Computed values

clean Si(001)-2×1, with its top layer of Sb, neutral Al atom on Si's site, 2.36 nm² cell
functional: HSE06-D3(BJ)//r2SCAN+rVV10
remark: r2SCAN+rVV10 missed its lab check; includes a rearrangement of the surface; its electronic state is in doubt
energy of the atom in the third layer under a dimer row relative to the ninth layer: 0.00 eV

clean Si(001)-2×1, with its top layer of Sb, neutral Ga atom on Si's site, 2.36 nm² cell
functional: RPBE//r2SCAN+rVV10
remark: r2SCAN+rVV10 missed its lab check; includes a rearrangement of the surface; its electronic state is in doubt
energy of the atom in the third layer under a dimer row relative to the ninth layer: 0.10 eV

Si(001)-2x1:H, neutral Te atom on Si's site, cell cross-section 2.36 nm² parallel to the surface
functional: r2SCAN+rVV10
remark: this method missed its lab check; includes a rearrangement of the surface
energy of the atom in the third layer under a dimer row relative to the ninth layer: -0.26 eV

clean Si(001)-2×1, strained by −3.0% in its plane, neutral C atom on Si's site, calculated in a cell of 2.22 square nanometers
functional: r2SCAN+rVV10
remark: this method missed its lab check; includes a rearrangement of the surface
segregation energy from the ninth atomic layer to the third atomic layer (under a dimer row) (negative if favourable): -0.71 eV

clean Si(001)-2×1 terminated by a monolayer of Sb, neutral Ge atom on Si's site, cell cross-section 2.36 nm² parallel to the surface
functional: r2SCAN+rVV10
remark: this method missed its lab check; includes a rearrangement of the surface
energy of the atom in the third layer under a dimer row relative to the ninth layer: 0.04 eV

clean Si(001) (2×1) with two atomic layers of Ge on top, neutral Al atom on Si's site, cell cross-section 2.36 nm² parallel to the surface
functional: r2SCAN+rVV10
remark: this method missed its lab check; includes a rearrangement of the surface
energy of the atom in the third layer under a dimer row relative to the ninth layer: -0.65 eV

clean Si(001) (2×1) with two atomic layers of Ge on top, neutral In atom on Si's site, cell cross-section 2.36 nm² parallel to the surface
functional: RPBE//r2SCAN+rVV10
remark: r2SCAN+rVV10 missed its lab check; includes a rearrangement of the surface
energy of the atom in the third layer under a dimer row relative to the ninth layer: -0.76 eV
segregation energy from the ninth to the fourth atomic layer (under a dimer row), negative if favourable: -0.29 eV

clean Si(001)-2×1, strained by +1.5% in its plane, neutral Sn atom on Si's site, 2.44 nm² cell
functional: rev-vdW-DF2//r2SCAN+rVV10
remark: r2SCAN+rVV10 missed its lab check; includes a rearrangement of the surface
energy of the atom in the third layer under a dimer row relative to the ninth layer: -0.12 eV